DFT results

Task: estimate the transition-state theory on ωB97M-V//r2SCAN+rVV10 result for tetrakis(dimethylamido)hafnium adsorbed on a full inhibitor layer of pinacolborane (bound by HBpin + H* → BC6H12O2* + H2; 3.3 per nm²) on non-crystalline HfO2 with 6.7 surface OH groups per square nanometer (lateral cell area 1.19 nm², under 10 Pa of gas) (remark: not checked against measurements; one patch of a glass that a learned potential made; with estimated vibrations).
Answer: log10(θ) at adsorption-desorption equilibrium for the intact molecule, 250 °C, reactions ignored -8.7

Task: estimate the transition-state theory on r2SCAN+rVV10 result for WF6 adsorbed on a full inhibitor layer of aniline (bound by aniline → C6H6N* + ½ H2; 2.7 per nm²), less one molecule per cell, on clean (110) surface of tungsten (lateral cell area 1.48 nm², under 10 Pa of gas) (remark: not checked against measurements; with estimated vibrations).
Answer: log10(θ) at adsorption-desorption equilibrium for the intact molecule, 400 °C, reactions ignored 0.0

Task: estimate the transition-state theory on optB88-vdW//r2SCAN+rVV10 result for bis(ethylcyclopentadienyl)ruthenium adsorbed on a full inhibitor layer of butylphosphonic acid (bound by BuPO3H2 + OH* → PC4H10O3* + H2O; 3.4 per nm²), less one molecule per cell, on amorphous MoO3 with 4.1 OH per nm² (a model of molybdenum's native oxide) (1.46 nm² cell, gas at 10 Pa) (remark: not checked against measurements; may be too low, as electrons probably enter the slab's coarsely sampled conduction band; one patch of a glass that a learned potential made; the reference layer relaxed to a lower form; with estimated vibrations).
Answer: log10(θ) at adsorption-desorption equilibrium for the intact molecule, 250 °C, reactions ignored -1.9

Task: estimate the transition-state theory on rev-vdW-DF2//r2SCAN+rVV10 result for Mo(CO)6 adsorbed on a full inhibitor layer of methanesulfonic acid (bound by MeSO3H → CH3SO3* + ½ H2; 5.6 per nm²), less one molecule per cell, on bare TiN(100) slab (lateral cell area 1.78 nm², under 10 Pa of gas) (remark: not checked against measurements; with estimated vibrations).
Answer: log10(θ) at adsorption-desorption equilibrium for the intact molecule, 250 °C, reactions ignored -6.9

Q: What does transition-state theory on r2SCAN+rVV10 give for MoO2Cl2 adsorbed on a full inhibitor layer of (dimethylamino)dimethyl(octyl)silane (bound by SiMe2(nOct)(NMe2) + H* → SiC10H23* + C2H7N; 2.8 per nm²) on non-crystalline SiO2 with 4.1 surface OH groups per square nanometer (lateral cell area 1.45 nm², under 10 Pa of gas) (remark: not checked against measurements; one patch of a glass that a learned potential made; the slab has a lower form; with estimated vibrations)?
A: The log10(θ) at adsorption-desorption equilibrium for the intact molecule, 400 °C, reactions ignored is -8.3.

Task: estimate the transition-state theory on optB88-vdW//r2SCAN+rVV10 result for bis(ethylcyclopentadienyl)ruthenium adsorbed on a full inhibitor layer of isopropanol (bound by iPrOH → C3H7O* + ½ H2; 3.4 per nm²), less one molecule per cell, on bare Cu(111) (1.48 nm² cell, gas at 10 Pa) (remark: not checked against measurements; with estimated vibrations).
Answer: log10(θ) at adsorption-desorption equilibrium for the intact molecule, 250 °C, reactions ignored -4.2

Task: estimate the transition-state theory on r2SCAN+rVV10 result for HfCl4 adsorbed on a full inhibitor layer of 3-hexyne (bound by hexyne + H* → C6H11*; 2.8 per nm²) on wurtzite CoO(0001) with 5.7 bridging OH per nm² (a model of cobalt's native oxide) (1.40 nm² cell, gas at 10 Pa) (remark: not checked against measurements; with estimated vibrations).
Answer: log10(θ) at adsorption-desorption equilibrium for the intact molecule, 250 °C, reactions ignored -9.9

Q: What does transition-state theory on r2SCAN+rVV10 give for bis(cyclopentadienyl)nickel adsorbed on a full inhibitor layer of (dimethylamino)trimethylsilane (bound by SiMe3(NMe2) → SiC5H14N* + ½ H2; 1.9 per nm²) on clean (0001) surface of ruthenium (lateral cell area 1.57 nm², under 10 Pa of gas) (remark: not checked against measurements; with estimated vibrations)?
A: The log10(θ) at adsorption-desorption equilibrium for the intact molecule, 250 °C, reactions ignored is -8.6.

Q: What does transition-state theory on rev-vdW-DF2//r2SCAN+rVV10 give for HfCl4 adsorbed on a full inhibitor layer of (dimethylamino)trimethylsilane (bound by SiMe3(NMe2) → SiC5H14N* + H*; 2.7 per nm²) on bare CoSi2(111), ending in a Si-Co-Si trilayer (1.10 nm² cell, gas at 10 Pa) (remark: not checked against measurements; with estimated vibrations)?
A: The log10(θ) at adsorption-desorption equilibrium for the intact molecule, 250 °C, reactions ignored is -10.4.

Q: What does transition-state theory on r2SCAN+rVV10 give for tricarbonyl(2,3-dimethylbutadiene)ruthenium adsorbed on Si-H/NH-terminated β-Si3N4(0001) (6.0 and 6.0 nm⁻², respectively) (lateral cell area 1.50 nm², under 10 Pa of gas) (remark: not checked against measurements)?
A: The log10(θ) at adsorption-desorption equilibrium for the intact molecule, 250 °C, reactions ignored is -8.9.

Task: estimate the transition-state theory on r2SCAN+rVV10 result for tricarbonyl(trimethylenemethane)ruthenium adsorbed on Si(100)-(2×1), with one Cl on each dimer atom (1.18 nm² cell, gas at 10 Pa) (remark: not checked against measurements).
Answer: log10(θ) at adsorption-desorption equilibrium for the intact molecule, 250 °C, reactions ignored -10.0

Task: estimate the transition-state theory on HSE06-D3(BJ)//r2SCAN+rVV10 result for H2 adsorbed on amorphous WO3 with 4.1 OH per nm² (a model of tungsten's native oxide), carrying the product of MoO2(acac)2 → MoO2(acac)* + acac* (1.46 nm² cell, gas at 10 Pa) (remark: not checked against measurements; one patch of a glass that a learned potential made; the precursor's own reaction is doubtful).
Answer: log10(θ) at adsorption-desorption equilibrium for the intact molecule, 250 °C, reactions ignored -7.4

Q: What does transition-state theory on r2SCAN+rVV10 give for MoO2Cl2 adsorbed on a full inhibitor layer of (dimethylamino)dimethyl(3,3,3-trifluoropropyl)silane (bound by SiMe2(C2H4CF3)(NMe2) → SiC7H15NF3* + ½ H2; 2.0 per nm²) on bare Mo(110) (1.54 nm² cell, gas at 10 Pa) (remark: not checked against measurements; the adsorbed precursor is ionized, so this holds only at about one per cell; with estimated vibrations)?
A: The log10(θ) at adsorption-desorption equilibrium for the intact molecule, 400 °C, reactions ignored is -7.0.

Q: What does transition-state theory on HSE06-D3(BJ)//r2SCAN+rVV10 give for tetrakis(ethylmethylamido)hafnium adsorbed on amorphous Al2O3 with 7.2 F per nm² (2.22 nm² cell, gas at 10 Pa) (remark: not checked against measurements; includes a rearrangement of the surface; one patch of a glass that a learned potential made; the slab has a lower form)?
A: The log10(θ) at adsorption-desorption equilibrium for the intact molecule, 250 °C, reactions ignored is 0.0.